Computed values

Calculations on Be(NH3)2F2 in P21/c with r2SCAN+rVV10 yield a slope of Eg versus pressure of 137 meV/GPa, a calculated ∂Eg/∂(ln V) of -3.33 eV, a calculated dE_g^dir/d ln V of -3.33 eV and a bulk modulus of 24.3 GPa.

With r2SCAN+U, we obtain for VO2 in C2/m a number of electrons in occupied 3d states per V atom of 2.9, a V 3d-band center vs. VBM (occupied states) of -3.90 eV, a number of electrons in occupied 2p states per O atom of 4.9 and an O 2p-band center vs. VBM (occupied states) of -4.34 eV.

With r2SCAN, we obtain for Al2 Au3 Mg2 in No. 12 an elastic stiffness constant C11 of 142 GPa, an elastic stiffness constant C12 of 75.6 GPa, an elastic stiffness constant C13 of 59.8 GPa, an elastic stiffness constant C22 of 140 GPa, an elastic stiffness constant C23 of 60.7 GPa and an elastic stiffness constant C33 of 146 GPa.

Calculations on sodium tetrachloroberyllate (Na2BeCl4) in No. 62 with r2SCAN shifted to the HSE06 gap yield an optical absorption edge at 1 μm⁻¹ (direct transitions only) of 7.16 eV, a calculated energy difference ΔE (absorption onset minus band gap) of 0.17 eV, an optical absorption edge at 10 μm⁻¹ (direct transitions only) of 7.79 eV, a linear absorption coefficient (direct transitions, 589 nm) of 0.00 per μm and an ideal solar cell efficiency for a 0.5 μm thick absorber with direct absorption only of 0.0 %.